First-principles data

A Zn atom (neighbours O at 1.96, 1.97, 2.15 and 2.44 Å; H at 1.68 Å; nearest metal Zn at 2.50 Å; 1.68 Å from the defect) at interstitial H (charge -1; as H on metal; nearest metals Zn at 1.7 Å, Zn at 1.8 Å, Zn at 2.9 Å, In at 3.0 Å and Ga at 3.6 Å) in reduced-density amorphous InGaZnO4 (ρ = 5.24 g cm⁻³) was studied in DFT-r2SCAN (remark: such values missed their lab check; a learned potential made the glass; usually not the lowest form at this charge; includes a lasting rearrangement of the glass), where its QCC C_Q for Zn-67 equals -19.3 MHz and its asymmetry parameter η of the electric field gradient tensor equals 0.83.

Within DFT-r2SCAN, a Zn atom (bonded to 4 O at 1.89 to 2.22 Å) in amorphous multicomponent oxide with In, Ga and Zn cations in a mole ratio of 2:2:1 (non-defective cell, melt-quench realization 2) (remark: such values missed their lab check; a learned potential made the glass) is found to have a QCC C_Q for Zn-67 of 23.4 MHz and an asymmetry parameter η of the electric field gradient tensor of 0.71.